* otherwise hydrogen-saturated 2×1 silicon (001) surface, band of the scissor of BH2 bonded to Ge and Si (one mode per cell) at the reacting site after the step B2H6(g) → BH3* + BH3(g) (at the two atoms of one dimer (bare Si and bare Ge)), cell covering 2.4 square nanometres: GGA-PBEsol (remark: not checked against measurements; the product may have lower forms) infrared intensity (per cell, field normal to the surface) 10 km/mol